Calculated properties

At the rev-vdW-DF2 level, Si substituting for Ir in BaIr2 [P4332] (1 in 16) shows a density of states N(E) averaged over approximately EF ± 0.4 eV of 0.555 states/eV per atom.